Q: What does r2SCAN+rVV10 give for ordered CuIn0.5Ga0.5Te2 (#82)?
A: The density is 6.02 g/cm³, the energy above competing phases is 4 meV/atom and the cohesive energy is 3.32 eV/atom.

Q: What does r2SCAN meta-GGA give for Zn5Fe3(111) surface (#65)?
A: The work function is 4.42 eV.

Q: What does r2SCAN+rVV10 give for InCd2AgS4 (#8)?
A: The bulk modulus is 59 GPa.

Task: estimate the the RPA on formation and cohesion (on r2SCAN's orbitals) result for ZrTi2H4 (Fd-3m).
Answer: cohesive energy by the RPA 3.93 eV per atom

Q: What does r2SCAN+DMFT at 600 K with J = 0.57 eV and a fixed double counting give for Ti3FeAs2 (P21/m) (j: 0.57, double counting: fixed, bands: r2scan, kelvin: 600)?
A: The magnetic ions' share of the states at the poorer edge of the gap by DMFT, taken as 0 if there is no gap or a wide band sets it is 0.00 %.

Q: What does r2SCAN+U give for Cu2Sr4O7 (#14)?
A: The volume is 13.9 Å³/atom.

Task: estimate the HSE06+D3 result for SnPb4TeS4 (#160).
Answer: volume 26.3 Å³/atom

Q: What does HSEsol give for monoclinic BiSrO3?
A: The net moment is 0.00 μB/atom.

Task: estimate the AFQMC on cohesion (with the RPA's size correction) result for Ca3SbP (Pm-3m).
Answer: cohesive energy by AFQMC 3.425 eV per atom and share of the cohesive energy that comes from correlation 39 %

Q: What does rev-vdW-DF2 give for GeSi2As3 (#12)?
A: The theoretical least direct gap is 0.91 eV.

Q: What does r2SCAN meta-GGA give for L12-ordered PtFe3?
A: The density is 11.46 g/cm³, the energy above competing phases is 52 meV/atom, the cohesive energy is 5.07 eV/atom and the states at Fermi level is 0.93 per eV per atom.

Q: What does HSE06 hybrid DFT give for Co2Na4Rb2O5 (#136)?
A: The bulk modulus in HSE06 is 46 GPa, the shear modulus in HSE06 is 17 GPa and the Young's modulus in HSE06 is 46 GPa.

Q: What does r2SCAN meta-GGA give for Ba6Y2Ga4O15 (P2/c)?
A: The bulk modulus is 99 GPa.

Q: What does PBEsol+DMFT at 600 K with a fixed double counting give for Ga2CoFe5 (#115) (double counting: fixed, bands: pbesol, kelvin: 600)?
A: The magnetic ions' share of the states at the poorer edge of the gap by DMFT, taken as 0 if there is no gap or a wide band sets it is 0.00 % and the mean lasting moment of the Fe atoms by DMFT is 1.71 μB.

Task: estimate the HSE06 hybrid DFT result for CaLi2I4 (#65).
Answer: theoretical least direct gap 4.83 eV and theoretical band gap with spin-orbit coupling 4.47 eV

Q: What does HSE06 hybrid DFT give for La3PN5 (#2)?
A: The theoretical least direct gap is 1.45 eV and the theoretical band gap with spin-orbit coupling is 1.41 eV.